First-principles data

AgSbSeS2 in Cm was studied in r2SCAN+D3(BJ) (remark: doubtful: it includes the strain energy of another functional's geometry), where its energy of mixing from AgSbSe3 and AgSbS3 in the C2/m structure equals 9.537 meV/atom.